Relaxed structures from a DFT study of a Ga vacancy near the interface of SiO2 on GaN(1-100)

They can include metastable forms and reference structures, such as a clean host or a free molecule. Learned potentials proposed many of the starting structures, and made any amorphous part.

A periodic cell (Ga159H8N160O140Si70, charge +2, net moment 1 μB), relaxed in HSE06:
537
Lattice="12.7344 10.3688 0 -12.7344 10.3688 0 -0.7418 0.9081 25.2844" pbc="T T T"
N -1.822 4.717 0.428
N -1.815 15.076 0.431
Ga -1.808 2.739 0.598
Ga 1.411 8.052 0.612
N 10.872 9.897 0.65
N 1.473 10.045 0.623
N -11.246 10.056 0.608
Ga -1.805 13.117 0.637
N 1.429 15.126 0.65
N 4.602 15.216 0.625
Ga -1.784 18.317 0.645
Ga 1.419 18.439 0.595
Ga 1.429 2.811 0.7
N -4.999 4.622 0.703
N 1.412 4.764 0.688
N 4.595 4.843 0.663
Ga -1.785 7.948 0.662
Ga -4.975 8.037 0.712
Ga 7.757 8.019 0.7
N -1.862 9.906 0.674
Ga 1.439 13.176 0.679
N -4.992 14.972 0.738
Ga -8.159 8.072 0.802
Ga 4.573 8.056 0.808
N -8.084 10.029 0.847
N 4.643 10.012 0.834
Ga 4.629 13.258 0.784
N 7.718 9.987 0.908
Ga 7.756 13.074 0.935
Ga -8.104 13.263 0.855
N -5 10.007 0.953
Ga -4.946 13.079 1.052
Ga -0.216 15.822 1.419
Ga -0.196 0.25 1.494
Ga -3.378 5.377 1.546
Ga -0.238 5.44 1.479
Ga -0.198 10.617 1.506
Ga -3.373 15.744 1.539
N -0.202 2.2 1.584
Ga -6.54 5.438 1.647
Ga 2.985 5.489 1.607
N -3.372 7.334 1.647
N -0.17 7.402 1.609
N -0.196 12.568 1.605
Ga 3.002 15.868 1.572
N -3.365 17.682 1.637
N -0.163 17.761 1.582
Ga 6.193 5.43 1.669
N -6.556 7.383 1.696
N 2.938 7.431 1.681
N 6.183 7.37 1.698
Ga 9.367 10.583 1.722
Ga -9.728 10.667 1.698
Ga 3.012 10.655 1.686
N 9.423 12.529 1.729
N -9.727 12.615 1.705
N 3.014 12.608 1.668
N 2.94 17.806 1.67
Ga -3.35 10.596 1.762
Ga 6.17 10.641 1.835
N 6.136 12.581 1.83
Ga -6.565 10.645 1.863
N -3.246 12.544 1.872
N -6.578 12.582 1.903
N -0.167 15.178 3.312
Ga -0.212 2.835 3.42
N -3.371 4.787 3.423
N -0.22 4.804 3.361
Ga -0.198 8.03 3.438
N -0.22 10.029 3.416
Ga -0.107 13.249 3.39
N -3.362 15.158 3.44
N 3.007 15.192 3.416
Ga -0.182 18.38 3.415
N -0.198 20.339 3.378
Ga -3.347 2.83 3.519
Ga 2.979 2.865 3.52
N 2.982 4.823 3.452
Ga -9.769 8.044 3.493
Ga -6.563 8.008 3.53
Ga -3.368 7.99 3.481
Ga 2.958 8.031 3.503
Ga 6.174 8.001 3.528
Ga 9.369 7.958 3.471
N 9.37 9.915 3.528
N -9.756 9.996 3.507
N 2.98 9.992 3.501
Ga 3.034 13.241 3.469
N -6.558 15.171 3.522
N 6.177 15.179 3.491
N 6.166 9.949 3.611
N -6.571 9.96 3.637
N -3.349 9.979 3.578
Ga 6.18 13.227 3.6
Ga -6.557 13.228 3.675
Ga -3.337 13.244 3.654
Ga 1.359 5.446 4.346
N 1.416 12.591 4.346
Ga -1.732 15.754 4.276
Ga 1.407 15.837 4.307
N -1.761 2.184 4.414
N 1.366 2.213 4.388
Ga -4.948 5.432 4.391
Ga -1.78 5.433 4.352
Ga 4.557 5.448 4.412
N -8.181 7.397 4.427
N -4.956 7.386 4.431
N -1.768 7.398 4.409
N 1.363 7.41 4.418
N 4.554 7.392 4.428
N 7.781 7.353 4.429
Ga -11.375 10.624 4.373
Ga 1.38 10.634 4.361
Ga 10.974 10.597 4.378
N 7.794 12.551 4.448
Ga -4.953 15.787 4.41
Ga 4.577 15.823 4.393
N -1.75 17.684 4.403
N 1.377 17.767 4.404
Ga -8.19 10.625 4.471
Ga -4.96 10.598 4.482
Ga -1.755 10.604 4.459
Ga 4.56 10.618 4.453
Ga 7.789 10.59 4.453
N -8.183 12.579 4.483
N 4.565 12.575 4.452
N -4.901 12.557 4.555
N -1.626 12.758 4.722
N -1.375 13.372 5.981
Ga 1.435 13.257 6.134
N -1.618 14.769 6.097
Ga -1.795 2.836 6.237
Ga 1.355 2.845 6.223
N -4.969 4.788 6.231
N -1.8 4.798 6.202
N 1.36 4.807 6.196
N 4.561 4.8 6.249
N 10.95 9.945 6.218
N -11.377 9.969 6.214
N 1.328 10.028 6.213
N -4.947 15.091 6.248
N 1.414 15.182 6.157
N 4.573 15.165 6.23
Ga -1.765 18.37 6.224
Ga 1.376 18.388 6.242
Ga -8.19 8.024 6.267
Ga -4.987 8.007 6.272
Ga -1.807 8.012 6.253
Ga 1.362 8.039 6.251
Ga 4.552 8.016 6.266
Ga 7.771 7.989 6.258
N 7.766 9.94 6.276
N -8.208 9.97 6.282
N -5.007 9.969 6.302
N -1.865 10.014 6.271
N 4.538 9.97 6.27
Ga -8.196 13.215 6.293
Ga 4.566 13.213 6.263
Ga 7.77 13.2 6.268
Ga -4.925 13.121 6.411
N -0.422 12.766 6.856
Ga -0.222 5.438 7.148
Ga 2.945 5.443 7.142
Ga -0.27 10.624 7.109
N 2.926 12.57 7.125
Ga -0.142 15.759 7.135
Ga 2.989 15.82 7.136
N -3.333 17.656 7.135
N -0.222 2.193 7.155
Ga -3.381 5.418 7.16
N -6.594 7.378 7.173
N -3.382 7.377 7.166
N -0.212 7.407 7.195
N 2.945 7.403 7.193
N 6.16 7.36 7.161
Ga -9.804 10.612 7.171
Ga -6.627 10.6 7.189
Ga -3.459 10.645 7.21
Ga 2.942 10.612 7.157
Ga 6.153 10.598 7.157
Ga 9.365 10.603 7.153
N -9.799 12.568 7.155
N -6.602 12.553 7.196
N 6.16 12.557 7.157
N 9.356 12.558 7.18
Ga -3.412 15.718 7.181
Ga -6.573 15.778 7.165
Ga 6.173 15.795 7.154
N -0.204 17.696 7.179
N 2.951 17.76 7.2
Ga -0.213 20.977 7.156
N -0.238 10.018 8.939
Ga -3.497 13.128 8.944
Ga 2.94 13.215 8.949
Ga -0.323 13.254 8.913
Ga -0.24 2.838 8.982
N -3.392 4.784 8.998
N -0.234 4.8 8.984
N 2.939 4.8 8.969
Ga -6.611 8.005 9.018
Ga -3.388 8.008 8.998
Ga -0.195 8.034 9.045
Ga 6.137 8.004 9.003
N 9.345 9.946 8.972
N -9.8 9.969 8.994
N -6.623 9.954 9
N -3.423 9.977 9.005
N 2.936 9.979 8.976
N 6.135 9.954 8.973
Ga -9.801 13.207 8.979
Ga -6.617 13.197 9.021
Ga 6.155 13.204 8.988
Ga 9.332 13.2 9.022
N -6.578 15.149 8.997
N -3.388 15.088 8.976
N -0.237 15.172 8.961
N 2.945 15.166 8.955
N 6.161 15.157 8.989
Ga -3.364 18.361 8.977
Ga -0.19 18.369 9.047
N -0.219 20.315 8.977
Ga 2.946 8.029 9.054
Ga 2.946 18.396 9.061
N 7.766 7.334 9.842
N -1.865 12.563 9.842
N 1.286 12.563 9.751
N 4.538 12.551 9.841
N -1.815 2.191 9.934
N 1.344 2.175 9.864
Ga -4.978 5.398 9.944
Ga 4.539 5.438 9.881
Ga 1.353 5.462 9.906
N -4.987 7.354 9.865
N -1.791 7.382 9.94
Ga -11.377 10.576 9.939
Ga -8.216 10.587 9.928
Ga -5.048 10.609 9.903
Ga -1.819 10.602 9.899
Ga 1.353 10.591 9.904
Ga 4.539 10.589 9.895
Ga 7.73 10.612 9.863
Ga 10.934 10.598 9.901
N -8.207 12.548 9.884
N 7.727 12.57 9.943
Ga -4.986 15.753 9.942
Ga -1.824 15.774 9.94
Ga 1.369 15.829 9.897
Ga 4.55 15.804 9.876
N -1.791 17.717 9.937
Ga -1.815 5.417 9.95
N -8.203 7.383 9.982
N 4.539 7.388 9.967
N -5.044 12.563 9.969
N 1.38 7.415 10.06
N 1.385 17.764 10.066
Ga 1.355 2.87 11.643
Ga 7.765 8.023 11.633
Ga 1.329 13.235 11.578
N 1.346 4.837 11.709
N 4.545 4.799 11.678
Ga -4.981 8.022 11.656
N -8.227 9.949 11.74
N 1.355 9.939 11.719
N 10.934 9.943 11.71
N -5.04 9.967 11.687
N -1.81 9.954 11.702
N 4.515 9.953 11.707
N 7.709 9.966 11.655
Ga -8.207 13.21 11.684
Ga -1.836 13.213 11.727
Ga 4.535 13.205 11.651
N 1.338 15.192 11.686
N 4.543 15.159 11.669
Ga -1.809 2.845 11.775
N -4.963 4.767 11.8
N -1.842 4.796 11.795
Ga -1.792 8.002 11.773
Ga 4.561 8.02 11.84
N -11.369 9.926 11.756
Ga -5.051 13.195 11.832
Ga 7.697 13.193 11.813
N -4.96 15.134 11.793
N -1.849 15.154 11.772
Ga -1.787 18.367 11.769
Ga -8.177 8.014 11.855
Ga 1.395 8.017 12.007
Ga 1.397 18.378 12.02
N -9.81 12.591 12.524
N 2.904 12.587 12.452
N -0.185 2.143 12.612
N -6.503 7.319 12.609
N 6.239 7.326 12.589
N -3.426 7.418 12.643
Ga 6.12 10.536 12.649
Ga -3.431 10.571 12.59
Ga 9.311 10.572 12.58
N -3.412 12.505 12.613
N -0.209 12.514 12.554
N 9.322 12.505 12.631
Ga 2.964 15.768 12.643
N -3.424 17.78 12.634
Ga -0.229 5.371 12.746
Ga 2.965 5.412 12.655
Ga -6.627 10.536 12.684
Ga -0.225 10.545 12.669
Ga -9.8 10.611 12.728
Ga 2.937 10.609 12.684
N -6.666 12.499 12.734
N 6.072 12.496 12.709
Ga -6.606 15.741 12.654
Ga -0.232 15.733 12.726
Ga 6.127 15.731 12.656
Ga -0.222 20.912 12.69
Ga -3.404 5.435 12.816
Ga -3.405 15.804 12.811
N -0.256 7.328 12.894
N -0.258 17.682 12.895
N 3.083 7.374 13.088
N 3.082 17.721 13.096
H -3.349 12.783 13.593
H 9.354 12.77 13.616
O 2.863 4.444 14.148
Si 2.847 13.207 14.109
O 2.835 14.789 14.127
Si 0.016 2.762 14.245
O -0.197 4.342 14.239
Si 6.36 7.958 14.238
O -6.656 9.518 14.193
O 6.083 9.526 14.164
O -0.245 9.62 14.239
O -3.583 9.766 14.183
O 9.145 9.762 14.17
H -9.885 10.269 14.207
H 2.85 10.264 14.163
Si -0.004 13.12 14.198
Si -9.865 13.229 14.167
O -0.21 14.699 14.213
O -6.757 14.767 14.175
O 5.945 14.751 14.171
Si -3.531 18.54 14.244
Si -6.376 7.95 14.258
Si -3.528 8.173 14.254
Si -7.001 13.202 14.343
Si 5.716 13.183 14.323
O -0.248 19.971 14.253
Si -0.595 8.083 14.505
Si -0.601 18.436 14.51
O -3.264 5.055 14.59
O -3.26 15.404 14.579
O 1.462 12.631 14.711
O 1.484 2.297 14.78
O -8.487 12.721 14.819
O 4.221 12.682 14.753
O -7.539 7.056 14.934
O 5.195 7.069 14.914
Si 3.622 7.487 14.88
O -4.916 7.591 14.881
O 7.815 7.588 14.868
O -2.136 7.756 14.928
Si 3.621 17.835 14.887
O -2.145 18.113 14.923
O -1.123 12.304 15.021
O -1.109 1.942 15.055
O -6.098 12.52 15.456
O 6.592 12.508 15.463
O 0.162 7.404 15.744
O -9.053 8.9 15.674
O 3.693 8.918 15.675
O 2.84 6.45 15.829
O 2.838 16.798 15.834
O 0.149 17.751 15.752
Si -3.392 4.723 16.16
Si -3.369 15.087 16.156
O 7.881 14.495 16.449
O -4.827 14.498 16.476
Si -1.379 2.317 16.603
O -2.353 3.571 16.607
Si -1.369 12.669 16.578
O -2.327 13.936 16.597
Si -5.474 13.084 16.83
Si 7.245 13.08 16.822
O 8.236 11.868 17.136
O -4.503 11.861 17.156
O 0.047 13.056 17.236
O -3.146 16.253 17.248
O 0.029 2.729 17.261
O -3.183 5.88 17.265
Si -8.843 9.153 17.283
Si 3.894 9.159 17.287
Si 0.088 7.583 17.368
O -1.974 11.412 17.38
O 10.761 11.424 17.407
Si 0.091 17.949 17.374
Si 2.776 6.411 17.463
Si 2.776 16.773 17.467
O 0.39 9.153 17.595
O -9.943 10.285 17.641
O 2.785 10.281 17.646
O 0.401 19.521 17.582
O 1.235 6.581 17.914
O 1.236 16.943 17.921
O -9.116 7.698 17.952
O 3.625 7.7 17.95
O -7.454 9.615 17.997
O 5.278 9.624 18.008
O 3.405 5.093 18.143
O -6.428 13.374 18.081
O 6.314 13.365 18.091
O 3.416 15.46 18.146
O -1.268 7.269 18.157
Si -3.374 11.457 18.191
Si 9.348 11.467 18.194
O -1.261 17.652 18.18
Si -11.295 9.984 18.481
Si 1.438 9.975 18.491
Si -2.633 6.546 18.625
Si -2.628 16.918 18.622
Si 0.433 2.506 18.807
O -3.689 10.034 18.8
O 9.022 10.044 18.799
Si 0.443 12.86 18.79
O 1.65 3.455 19.129
O -11.926 11.333 19.053
O 0.812 11.323 19.069
O 1.661 13.812 19.099
O -3.794 17.901 19.142
O -3.787 7.533 19.163
Si 3.1 4.039 19.343
O -3.306 12.608 19.327
O 9.408 12.619 19.33
Si 3.104 14.403 19.342
O -8.573 13.206 19.399
O 4.171 13.209 19.415
Si -6.991 12.949 19.524
Si 5.753 12.949 19.537
Si -7.101 9.862 19.588
Si 5.631 9.863 19.6
O -0.786 2.941 19.75
O 1.849 8.996 19.683
O -0.775 13.311 19.728
O 1.846 19.381 19.681
Si -4.174 8.927 19.849
Si 8.555 8.922 19.841
O -6.687 11.403 19.808
O 6.049 11.402 19.827
O -2.301 5.617 19.934
O -2.312 15.983 19.93
O -5.788 9.008 20.046
O 6.942 9.001 20.051
Si -2.14 2.41 20.422
Si -2.118 12.771 20.416
O -8.415 9.591 20.516
O 4.314 9.59 20.525
O 3.12 4.712 20.803
Si -9.804 8.802 20.837
Si 2.929 8.793 20.846
O -6.335 13.782 20.757
O 6.413 13.786 20.765
O 3.102 15.084 20.799
O 3.34 17.634 20.936
O 3.349 7.261 20.955
O -1.815 11.299 20.971
O 10.892 11.303 20.971
O -4.562 5.345 21.171
O -3.311 9.137 21.224
O 9.433 9.117 21.209
O -4.563 15.691 21.187
O 5.481 16.18 21.227
Si -2.962 5.095 21.325
O 5.489 5.812 21.254
Si -2.96 15.45 21.322
O -2.635 3.515 21.483
Si 3.891 5.894 21.542
O -2.616 13.874 21.479
Si 3.885 16.269 21.523
Si -6.036 15.145 21.561
Si 6.703 15.163 21.55
O -0.677 8.998 21.798
Si -2.014 9.934 21.802
O -0.66 19.387 21.778
Si -2.014 20.297 21.79
O -10.655 9.188 22.146
O 2.065 9.173 22.149
O -2.38 5.776 22.716
O -2.374 16.131 22.711
Si 0.59 9.298 22.797
Si 0.6 19.689 22.786
O 3.504 5.785 23.126
O -12.39 10.904 23.128
O 0.321 10.88 23.136
O 3.506 16.172 23.11
O -6.025 15.017 23.188
O 6.721 15.069 23.179
O -2.195 10.45 23.323
O 10.544 10.425 23.316
O 8.232 11.048 23.837
O -7.255 11.132 23.932
O -4.498 11.066 23.862
O 5.445 11.067 23.9
O -10.065 11.309 23.867
O 2.637 11.264 23.872
O -4.443 6.635 23.971
O -4.45 16.944 23.98
Si -2.838 6.48 24.107
O -7.079 6.845 24.143
Si -2.844 16.826 24.1
O 5.655 6.792 24.176
O 0.57 8.442 24.166
O 0.566 18.826 24.151
Si -5.812 5.876 24.255
Si -2.966 11.423 24.309
Si 9.765 11.411 24.287
Si -11.607 11.687 24.267
Si 1.104 11.662 24.273
Si -5.818 16.184 24.275
O -2.624 2.604 24.378
O 0.818 2.878 24.384
Si 4.061 6.609 24.384
O -2.268 7.933 24.393
O -2.624 12.985 24.422
O 0.782 13.221 24.377
Si 4.065 17.006 24.36
O -2.283 18.28 24.384
O -9.239 8.11 24.529
O 3.505 8.089 24.537
H 7.071 8.718 24.474
H -5.677 8.767 24.482
Si 6.878 11.541 24.547
Si -8.666 11.706 24.53
Si 4.049 11.67 24.505
O 4.096 13.262 24.539
Si -5.828 11.577 24.598
O -8.591 13.295 24.6
O 6.963 13.112 24.664
O -5.665 13.141 24.77
H 0.704 6.004 25.006
H 0.731 16.356 24.964
